{"compound": "O vacancy near the interface of monoclinic-phase HfO2(001) on an amorphous SiO2 layer", "system": "0.8 Å into the monoclinic HfO2 from interface 2, total charge +1, reaction: H in the O vacancy → the vacancy + H on a nearby anion", "method": "DFT-HSE06", "remark": "one path at one site in one model; not checked against measurements", "E_a (forward) [eV]": 2.37, "activation energy of the reverse reaction [eV]": 0.39, "reaction energy ΔE_r (E_FS − E_IS) [eV]": 1.97}
{"compound": "O vacancy near the amorphous Al2O3/amorphous InGaZn4O7 interface", "system": "1.4 Å into the amorphous InGaZn4O7 from interface 2, total charge +2, reaction: H in the O vacancy + H on a nearby anion → the vacancy + H2", "method": "DFT-HSE06", "remark": "one path at one site in one model; not checked against measurements", "E_a (forward) [eV]": 0.99, "activation energy of the reverse reaction [eV]": 0.38, "reaction energy ΔE_r (E_FS − E_IS) [eV]": 0.62}
{"compound": "Si dangling bond (backed by three Si) near the interface of HfO2/SiO2 on Si(001) (model 2)", "system": "0.6 Å into the Si from interface 1, the upper (001) face of Si against SiO2, total charge 0, reaction: Si• + H2 → Si-H + H", "method": "DFT-r2SCAN", "remark": "one path at one site in one model; the same calculation in HSE06 missed its lab check", "E_a (forward) [eV]": 1.17}
{"compound": "Si dangling bond bonded to two O atoms and one Si atom near the interface between SiO2 and Si(001) in model 2", "system": "0.9 Å into the amorphous SiO2 from interface 1, total charge 0, reaction: Si• + HF → Si-F + H", "method": "DFT-HSE06", "remark": "one path at one site in one model; a route with other bond changes is lower; the released atom ends up bonded, not free; an end point may not be fully relaxed; more than one step, with one saddle converged; the path dips below its start; not checked against measurements", "E_a (forward) [eV]": 1.00}
{"compound": "regular network O atom close to the interface of amorphous SiO2 on amorphous InGaZnO4", "system": "6.3 Å into the amorphous InGaZnO4 from interface 2, total charge +1, reaction: O-H → H on another O, sought towards the channel's middle", "method": "DFT-r2SCAN", "remark": "one path at one site in one model; not checked against measurements", "E_a (forward) [eV]": 0.12}
{"compound": "O vacancy near the amorphous Al2O3/amorphous InGaZnO4 interface", "system": "0.4 Å into the amorphous Al2O3 from interface 2, total charge 0, reaction: the O vacancy + H2 → 2 H on its cations", "method": "RPBE", "remark": "one path at one site in one model; the H2 is bound to the site; the start is hardly a minimum; not checked against measurements", "E_a (forward) [eV]": 0.05, "reaction energy ΔE_r (E_FS − E_IS) [eV]": -1.04}
{"compound": "regular Si-O bond near the interface of SiO2 on the polar faces of 4H-SiC", "system": "0.1 Å into the amorphous SiO2 from interface 1, the Si face, (0001), of 4H-SiC against SiO2, total charge 0, reaction: Si-O + H2O → Si-OH + H-O", "method": "HISS", "remark": "one path at one site in one model; the bonds that change differ from those named; not checked against measurements", "E_a (forward) [eV]": 5.47, "activation energy of the reverse reaction [eV]": 0.25, "reaction energy ΔE_r (E_FS − E_IS) [eV]": 5.22}
{"compound": "N-Ga3 dangling bond near the polar GaN/Si3N4 interfaces", "system": "0.8 Å into the GaN from interface 2, the N face, (000-1), of GaN against Si3N4, total charge +1, reaction: N-H + H on an anion → bare N + H2", "method": "DFT-HSE06", "remark": "one path at one site in one model; a doubtful saddle; no saddle lies above both ends; a lower spin state wasn't relaxed; not checked against measurements", "E_a (forward) [eV]": 5.76}